r²SCAN predicts that the (010) Ga2PAs surface [No. 11] (17.6 Å slab) has an IP of 5.0 eV.
GW (G0W0@r2SCAN) predicts that Sn substituting for Al in K2H2AlOF5 [Cmcm] (1 in 4) has a calculated largest Eg near the Fermi energy of 4.401 eV and a calculated electronic gap between occupied and empty levels of 3.749 eV.
HSE gives Cr4GeC2P [P-6m2] a DOS near EF (about ±0.4 eV) of 0.247 states/eV per atom, a spin polarization P close to the Fermi level of -2.29 % and a maximum local spin moment of 2.600 Bohr magnetons.
HSE gives the (100) SrAu2P surface [No. 119] (6.5 Å slab) a work function φ of 3.6 eV.
HSE predicts that the (110) Ir3Ni surface [No. 47] (4.4 Å slab) (remark: doubtful: it includes the strain energy of another functional's geometry) has a γ_surf of 2.5 J/m².
GGA-PBEsol gives the (010) surface of WMo [Amm2] (4.4 Å film) a work function φ of 4.6 eV.
GGA-PBEsol gives the (010) SrPd2Sb surface [No. 62] (10.6 Å slab) a calculated energy gap of 0.0 eV.
r2SCAN+SOC predicts that Zr3RuLiZn [I4/mmm] has a volume of 18 Å^3/atom.
GGA-PBEsol gives the (100) surface of TiNbGe2Si2 [C2] (8.5 Å film) a γ_surf of 1.9 J/m².
GGA-PBEsol gives a (110) film of YAuAgIn (thickness of about 10 Å, with substitution of the outermost Ag by Cu) a DOS near EF (about ±0.2 eV) of 0.510 states/eV per atom.
r²SCAN gives a neutral Sn-on-Mn antisite in TiMnIrSn [F-43m] (32-atom cell) (remark: doubtful: the moment doesn't fit the electron count, so bands are partly filled on this k-mesh) a total spin magnetic moment of the cell of 19.74 Bohr magnetons and a maximum local spin moment of 3.337 Bohr magnetons.
optB88-vdW gives Ca replacing Mg in Mg2AuIn [No. 123] (1 of 16 replaced) a DOS near EF (about ±0.4 eV) of 0.348 states/eV per atom.